Calculated properties

Formula & Space group & Case & Method & Remark & Result \\
\hline
Hf3Nb2C3N2 & I4/mmm & (001) surface, 11.3 Å film & DFT (LDA) & doubtful: it includes the strain energy of another functional's geometry & surface energy 2.49 J/m2 \\
Ba$_{2}$YO$_{3}$F & P4/nmm, No. 129 & - & SevenNet-0 (machine-learned potential) & - & volume 19.4 Å³/atom \\
Ta2TiNb12 & I4/m & - & DFT-PBEsol & - & volume 17.4 Å³/atom \\
Ta2Nb3Ru & Cmmm & (010) surface, 20.4 Å film & BEEF-vdW & - & work function 4.58 eV \\
(10$\bar{1}$1)-oriented Yb$_{5}$Si$_{3}$ surface & P6$_{3}$/mcm, No. 193 & film thickness 11.9 Å & HISS & - & work function 2.64 eV \\
NbNiSn & F-43m & (110) surface, 6.3 Å film & r2SCAN+rVV10 & - & surface energy 1.80 J/m2 \\
SFRO (Sr$_{2}$FeReO$_{6}$) & I4/m, No. 87 & (1 0 0) face, film thickness 5.5 Å & r2SCAN+rVV10 & doubtful: it includes the strain energy of another functional's geometry & surface energy 1.32 J/m2 \\
Sb$_{3}$Te$_{2}$S & P$\bar{3}$m1, No. 164 & neutral boron at an interstitial site, 48-atom simulation cell & DFT (LDA) & doubtful & net spin moment of the cell 0.001 μB; largest spin moment on one atom 0.001 μB \\
AgCoCl$_{3}$ & Cmc2$_{1}$, No. 36 & - & HSE06+D3 & not the ground state & volume 25.0 Å³/atom \\
gallium niobate (GaNbO$_{4}$) & I4$_{1}$md, No. 109 & neutral gallium vacancy defect, 36-atom cell, chemical potentials of the pure elements & DFT-HSE06 & - & formation energy 9.44 eV \\
(1 1 0)-oriented Ti$_{2}$NiAu surface & P4mm, No. 99 & film thickness 4.5 Å & DFT-PBEsol & - & density of states within about 0.2 eV of the Fermi level 0.934 states/eV per atom \\
Ag$_{3}$CuZn$_{12}$ & P4/mmm, No. 123 & substitutional cadmium on the zinc site (site 2 of 5), doped with 8.33% cadmium & BLYP & - & density of states within about 0.4 eV of the Fermi level 0.287 states/eV per atom \\
MgIn$_{9}$Ga$_{2}$ & P4/mmm, No. 123 & - & SOGGA & - & density of states within about 0.4 eV of the Fermi level 0.424 states/eV per atom \\
(10$\bar{1}$0)-oriented FePt$_{2}$ surface & P$\bar{6}$2m, No. 189 & film thickness 6.4 Å & DFT-r2SCAN & - & surface energy 1.87 J/m2 \\
CsRbNa2S2 & P4mm & Li substituting for Na, 1 in 8 & mBEEF & - & calculated widest gap near the Fermi level 3.379 eV; calculated gap between filled and empty levels 3.379 eV \\
Ba$_{3}$Sr$_{4}$ & I4/mmm, No. 139 & - & DFT-HSE06 & - & density of states within about 0.4 eV of the Fermi level 1.195 states/eV per atom \\